First-principles data

Crystal; Symmetry; System; Method; Result
KSe₄TaTl₂; No. 121; at the lattice parameters of RbTl₂TaSe₄; DD-r2SCANH; calculated smallest direct gap 3.240 eV
Pt₃Ti; No. 59; -; DFT-r2SCAN; "mass density 17.35 g/cm^3; avg. NN distance rNN 2.739 Å; unit-cell parameter a 4.448 Å; lattice parameter b 5.574 Å; unit-cell edge length c 4.889 Å; mean distance between the platinum site and the 12 closest atoms 2.778 Å"
BiInS₃; No. 36; -; r2SCAN+D3(BJ); "onset energy of strong light absorption (abs. coeff. 10/μm) 2.676 eV; reflectance R at λ = 589 nm 29.47 %; index of refraction at 589 nm 3.374; imaginary refractive index (589 nm) 0.057; index of refraction at 193 nm 1.416; imaginary refractive index (193 nm) 1.757"
AlAs₄Ga₅N₂; No. 8; +3% axial strain in the [001] direction; DFT-r2SCAN; average volume per atom 18.6 Å³ per atom